First-principles data

TlPrP2S7 in P21/c by r²SCAN+rVV10 -> mean atomic volume 24 Å3/atom
hexagonal Mg3Ni2IrIn3 in P-62m, #189 by r2SCAN -> mean atomic volume 17 Å3/atom
tetragonal CaNi12 in I4/mmm, #139 by r2SCAN -> mean atomic volume 12 Å3/atom
monoclinic K2PaNp2S6 in C2/m, #12 by r²SCAN+rVV10 -> mean atomic volume 29 Å3/atom
hexagonal TbZn3As3 in P6_3/mmc, #194 by r2SCAN -> mean atomic volume 21 Å3/atom
monoclinic LaTiF7 in P2_1/c, #14 by r2SCAN -> mean atomic volume 16 Å3/atom
Pd5Ag5Au2 in C2/m by r2SCAN -> mean atomic volume 16 Å3/atom
triclinic TaPd4Cu5 in P-1, #2 by r2SCAN -> mean atomic volume 14 Å3/atom
tetragonal CsNa2PS4 in I-42m, #121 by r²SCAN+rVV10 -> mean atomic volume 27 Å3/atom
monoclinic FeCo2Pt8 in C2/m, #12 by r2SCAN -> mean atomic volume 14 Å3/atom
monoclinic Co3GaSn5 in C2/m, #12 by r2SCAN -> mean atomic volume 21 Å3/atom
tetragonal CeSnOS2 in P4/nmm, #129 by r2SCAN -> mean atomic volume 21 Å3/atom